Simulation summary

rearranged form of fluorinated wurtzite ZnO(10-10), with F, recoil ejection of O from the surface, 25° off-normal (outward) kick at a random open azimuth on the O atom 1.73 Å under the highest atom, 3-fold O-Zn bonded to the surface, 1.34 nm² surface cell at 0 K by r2SCAN molecular dynamics (remark: not checked against measurements; from the kinematics of one elastic head-on hit from behind, so not a sputtering threshold) -> minimum He ion energy to give the threshold recoil 11.7 eV, minimum Ne ion energy to give the threshold recoil 7.57 eV, minimum Ar ion energy to give the threshold recoil 9.15 eV, minimum Kr ion energy to give the threshold recoil 13.9 eV, minimum Xe ion energy to give the threshold recoil 19.3 eV, minimum electron energy to give the threshold recoil 51.8 keV
diamond cubic elemental silicon, Cl–Se defect pair (Cl_i–Se_Si), charge 0, Cs symmetry, local vibrational mode: the only one, mainly a stretch of Si-Cl by HSE06 at r2SCAN's lattice -> harmonic wavenumber (64-site cell, one k-point) 561 cm-1
a-GaZnO (Ga:Zn = 1:5), O atom (bonded to 3 Zn at 1.84 to 1.92 Å), defect-free quenched configuration #4 by HSE06 on r2SCAN geometries (remark: such values missed their lab check; a learned potential made the glass) -> quadrupole coupling C_Q of ¹⁷O 3.32 MHz
SiO2 (silicon dioxide) in #92, cleavage on the (101) plane, α-cristobalite structure, cut between atomic planes 0.43 Å apart, with O outermost on both sides by r2SCAN meta-GGA (remark: not checked against measurements; may depend on the slab's thickness; the slab may have begun to change phase, so it may depend on the thickness; the clean faces are a reconstruction, which may need heat to form) -> relaxed work of separation (both faces together, in the 1×1 cell) 1.769 J/m²